cobalt silicide (CoSi) (P213), S at the Si position by DFT-r2SCAN (remark: not checked against measurements) -> formation energy relative to the most stable S site in the extreme Co-rich limit, where a native defect has zero formation energy 0.00 eV, formation energy relative to the most stable S site in the extreme Si-rich limit, where a native defect has zero formation energy 0.00 eV, formation energy relative to the most stable S site, at the midpoint of the chemical potential range 0.00 eV
reaction Ni(CH2CHCH2)(Cp)* → Ni(Cp)* + CH2CHCH2* on Ni-terminated δ-Ni2Si(100) (axes b < a < c) by optB88-vdW//rev-vdW-DF2 (remark: the same calculation in rev-vdW-DF2 missed its lab check; the saddle is mainly another motion than the bond's breaking) -> energy barrier for the surface reaction from the adsorbed initial state 0.14 eV, saddle-point energy with respect to the gaseous reactant -2.96 eV